{"compound": "(010) Sc3IrC4 surface", "space_group": "#12", "method": "r²SCAN", "E_vac − EF [eV]": 2.0}
{"compound": "CaVSi4O11", "space_group": "Pna21", "method": "r2SCAN+U", "mean atomic volume [Å³ per atom]": 15}
{"compound": "LiSr2Ga7", "space_group": "#21", "method": "r²SCAN", "mean atomic volume [Å³ per atom]": 21}
{"compound": "(010) Hf3NiC surface", "space_group": "#63", "system": "no spin", "method": "r²SCAN", "surface formation energy [J/m2]": 2.2}